DFT results

* Fe$_4$Al$_2$C (I4$_1$/amd): r²SCAN bulk elastic modulus 156 GPa
* Hf$_2$GeO$_6$ (C2/m): r2SCAN+U bulk elastic modulus 224 GPa
* Sc$_2$Zr$_8$O$_{19}$ (P$\bar{4}$m2): r²SCAN bulk elastic modulus 206 GPa
* ScOsP (Ima2): r²SCAN bulk elastic modulus 206 GPa